Calculated properties

[HSE06-D3(BJ)//r2SCAN+rVV10] H-terminated Si(111) with one H per top-layer Si atom, etch step Cl2(g) → Cl (on a further Si) + Cl (on a further Si), with the surface's Si-Si and Si-Si and Si-H parted (the first reaction of Cl2 near the Si-Si back bond of (*Si)2SiCl2; once the site has reacted with 1 HCl), 1.15 nm² slab cell (remark: r2SCAN+rVV10 missed its lab check on barriers; another bond may react more easily; its electronic state is in doubt): E_a from the adsorbed state = 0.93 eV, TS energy relative to separated reactants = 0.66 eV, reverse barrier = 1.63 eV, overall energy barrier (largest energy rise from any state to any later state) = 0.93 eV
[LDA] magnesium-doped ZrO2 in the polar Pca2_1 phase, Mg on 3.12% of cation sites with compensating V_O on 1.56% of O sites, ε_biax = -1%, (111) film, one Zr31MgO63 SQS, monodomain, axes: 1 long, 3 along P (P = 0 in fluorite) (remark: not checked against measurements): elastic constant C44 = 82 GPa, elastic constant C55 = 88 GPa, elastic constant C66 = 122 GPa
[PBE0-D3(BJ)//ωB97X-D3(BJ)] gas-phase ion-pair formation e⁻ + TeMe(SMe) → TeMe⁺ + SMe⁻ + e⁻ (remark: not checked against measurements): 0 K thermochemical limit for the reaction = 8.79 eV
[GGA-PBEsol] Mo [Im-3m], surface step with line direction [001] on the (110) plane, vicinal model: unreconstructed (210), single-height steps, terrace width = 6.6 Å (remark: the same calculation in r2SCAN+rVV10 missed its lab check): step energy per repeat unit along the edge = 690 meV, E_step per unit length = 220.5 meV/Å
[LAK on r2SCAN geometries] a-In–Ga–Zn–O with cation ratio In:Ga:Zn = 3:1:2, In atom (bonded to 6 O at 2.10 to 2.59 Å), no defects, quench #1 (remark: such values missed their lab check, which had only other elements; a learned potential made the glass): ¹¹⁵In NQCC (C_Q) = -250 MHz
[RPBE] Ir self-diffusion along the coherent interface of Ir(111) with Ru(0001), 1:1 surface unit cells, twist angle 0°, in-plane strain in Ru of 0.5% and 0.5% (remark: the same calculation in r2SCAN missed its lab check; an idealized interface): Ir monovacancy formation energy = 1.59 eV
[r2SCAN+rVV10] AcBbA BcCaB-stacked bilayer Ga2S3 (α-In2Se3 structure) with the tetrahedral sides facing each other, bottom-up stacking notation, uppercase anions (remark: not checked against measurements): VBM with respect to the top-side vacuum level (at 0.31 of the way from Γ to M) = -7.159 eV, layer 1 character of the valence-band maximum (bottom layer = 1) = 7 %, layer 2 character of the valence-band maximum (bottom layer = 1) = 93 %, CB minimum w.r.t. the vacuum above the top surface (k at 0.96 of Γ→M) = -5.075 eV, projected weight of the lowest-energy conduction band state on layer 1 from the bottom = 59 %, projected weight of the lowest-energy conduction band state on layer 2 from the bottom = 41 %
[unimolecular rate theory on ωB97M(2)//PBE0-D3(BJ)] gaseous ScCp3, 10 Pa mixed with 100 Pa of N2 (remark: the same calculation in ωB97M-V missed its lab check on main-group rates): upper-limit log10 k_tot (k_tot in s⁻¹), single-step unimolecular dissociation, all channels, 100 °C = -22.4, upper-limit log10 k_tot (k_tot in s⁻¹), single-step unimolecular dissociation, all channels, 200 °C = -13.1, upper-limit log10 k_tot (k_tot in s⁻¹), single-step unimolecular dissociation, all channels, 300 °C = -7.1, upper-limit log10 k_tot (k_tot in s⁻¹), single-step unimolecular dissociation, all channels, 400 °C = -2.9, lower-limit temperature for total one-step unimolecular decomposition at 0.01 s⁻¹ = 425 °C
[HSE06 ΔSCF on r2SCAN geometries] amorphous-phase In2O3, In atom (neighbours O at 2.14, 2.15, 2.17, 2.20 and 2.20 Å; nearest metal In at 3.12 Å; 2.14 Å from the defect) at an O vacancy (charge +2; the missing O was bonded to 3 In; nearest metals In at 2.1 Å, In at 2.5 Å, In at 3.3 Å, In at 3.4 Å and In at 3.5 Å) (remark: not checked against measurements; a learned potential made the glass; includes a lasting rearrangement of the glass; without the cell's charged background, about 0.2 eV higher per unit of positive charge): ΔBE(In 3d) relative to the In mean in the defect-free film = 0.77 eV
[RPBE at r2SCAN's lattice] α-Al2O3 [R-3c], F on O's site next to interstitial H, charge 0, C1 symmetry, local vibrational mode: the 3rd highest of 3: harmonic wavenumber for a supercell of 80 lattice sites with single-k-point sampling = 1014 1/cm
[r²SCAN] interlayer of oxygen (27.7 atoms/nm²) sandwiched between two (111) surfaces of L1_2-ordered Al3Sc, layers listed bottom to top, parallel close-packed rows, the two electrodes aligned (remark: an idealized interface; a lower structure may exist): shortest O–Al interatomic distance = 1.86 Å, shortest O–Sc interatomic distance = 2.08 Å
[r2SCAN+rVV10//rev-vdW-DF2] Ru(EtCp)2 adsorbed on Ru(0001) (remark: the same calculation in rev-vdW-DF2 missed its lab check on binding energies): harmonic Gibbs free energy of adsorption at 10 Pa and 200 °C = -0.52 eV, harmonic Gibbs free energy of adsorption at 10 Pa and 300 °C = -0.24 eV, harmonic Gibbs free energy of adsorption at 10 Pa and 400 °C = 0.03 eV
[GGA-PBEsol] AlNi [Pm-3m], ledge along [010] on the (100) surface terminated by the Al layer, (201) vicinal, 5.7 Å terraces, step height 1 layer, no reconstruction, 2nd-lowest-energy edge termination (PBEsol, midpoint μ), min. CN = 6 at Al, Al excess 0.5 atoms/period vs bulk + terraces (remark: the same calculation in r2SCAN+rVV10 missed its lab check): step formation energy per period at chemical potentials midway between the elemental limits = 698 meV, step energy per unit length at chemical potentials midway between the pure-element limits = 243.9 meV/Å, ledge energy per edge period in equilibrium with a pure nickel reservoir = 1038 meV, ledge energy per edge period in equilibrium with a pure aluminum reservoir = 359 meV
[ωB97M-V/C-PCM//B3LYP-D4] the aqueous cleavage of the Si-N bond of Si(OH)3-NH2 (a cluster model of silicon nitride) by H2SO4, 3 further explicit waters, etchant at 1 mol/L, its parts already together, associative path (remark: this method missed its lab check): ΔG_RC relative to isolated reactants (T = 25 °C) = -18.7 kJ mol⁻¹, G(adduct intermediate) − G(separated reactants) at 25 °C = -36.0 kJ mol⁻¹, Gibbs free energy of TS2 (Si–N bond cleavage with 2 H transfers) relative to the separated reactants at 25 °C = -20.7 kJ mol⁻¹, relative Gibbs energy of the post-reaction complex (25 °C, separated reactants as zero) = -96.3 kJ mol⁻¹
[LAK] OsPTi [P-62m], structure optimized with r2SCAN: Sharvin conductance per unit area through the (0001) plane = 0.697 ×10¹⁵ S/m², Sharvin conductance per unit area through the (10-10) plane = 0.327 ×10¹⁵ S/m², Sharvin conductance per unit area through the (11-20) plane = 0.321 ×10¹⁵ S/m², Sharvin conductance per unit area through the (10-11) plane = 0.609 ×10¹⁵ S/m²
[B2GP-PLYP-D3(BJ)//ωB97X-D3(BJ)] gas-phase ion-pair dissociation e⁻ + CrBr4 → CrBr3⁺ + Br⁻ + e⁻ (remark: not checked against measurements; the double hybrid and the other functionals disagree; spin-contaminated; a ground state's spin is unsure): 0 K thermochemical limit for the reaction = 9.19 eV
[ωB97M-V//ωB97X-D3(BJ)] the gas-phase dissociation Co(CO)2(NO)(NH3) → Co(CO)(NO)(NH3) + CO (remark: not checked against measurements; spin-contaminated): bond strength (BDE, 0 K) = 1.01 eV
[optB88-vdW//rev-vdW-DF2] Ti(CH3CH(CH3)O)2 adsorbed on Al-terminated γ-TiAl(110) (remark: the same calculation in rev-vdW-DF2 missed its lab check): formation energy w.r.t. Ti(s) + CH4(g) + H2O(g) + H2(g) = 0.08 eV
[scalar-relativistic r2SCAN] isolated system of one neutral phosphorus atom and one neutral antimony atom, most stable electronic state found: ΔE from the lowest to the next-lowest electronic configuration found at R = 0.45 Å = 0.04 eV, ΔE from the lowest to the next-lowest electronic configuration found at R = 0.5 Å = 0.03 eV, ΔE from the lowest to the next-lowest electronic configuration found at R = 0.6 Å = 0.52 eV
[HSE06 on r2SCAN geometries] low-density a-InGaZnO4 (ρ = 4.75 g/cm³), O atom (neighbours Ga at 1.90 Å (which has 4 O), In at 2.10 Å (4 O), In at 2.11 Å (4 O); 2.5 Å from the defect) at an O vacancy holding one H (charge +1; as H on metal; the missing O was bonded to 2 In and 1 Ga; nearest metals Ga at 1.9 Å, In at 2.1 Å, In at 2.5 Å, Ga at 3.3 Å and In at 3.7 Å) (remark: such values missed their lab check; a learned potential made the glass): NQCC C_Q for ¹⁷O = 5.92 MHz, EFG tensor asymmetry = 0.23
[ωB97M-V//ωB97X-D3(BJ)] gas-phase dissociation BHEt2⁺ → BHEt + C2H5⁺ (remark: not checked against measurements): fragmentation energy at 0 K = 2.77 eV
[transition-state theory on ωB97M(2)//PBE0-D3(BJ)] gas-phase reaction La(OiPr)3 + H2O → La(OH)(OiPr)2 + iPrOH (remark: not checked against measurements; the saddle lies below the separated products; the reactants first form a complex; the barrier from the reactants' complex may be much higher): decadic logarithm of the rate per molecule (s⁻¹) at T = 400 °C with 100 Pa of the co-reactant = 6.8
[r2SCAN with HSE06 band edges] wurtzite BeO [P63mc], molybdenum interstitial (Mo_i), μ_i = μ_i(pure element) for every species (remark: a lower state may be missing; not checked against measurements): formation energy (E_F = E_g/2) = 12.94 eV, favored charge state for the Fermi level at the gap center = 1 e
[B2GP-PLYP-D3(BJ)//ωB97X-D3(BJ)] gas-phase dissociative ionization e⁻ + Si(O)Me → SiO + CH3⁺ + 2 e⁻ (remark: not checked against measurements): 0 K thermochemical limit for the reaction = 10.69 eV